{"formula": "Na5IBr4", "sg": "I4/mmm", "xc": "r2SCAN+SOC", "magnitude of the valence-band spin splitting [meV]": 0.00, "linear spin-splitting coefficient for holes [eV Å]": 0.00, "conduction-band spin splitting [meV]": 0.00, "CB spin-splitting coefficient α [eV Å]": 0.00}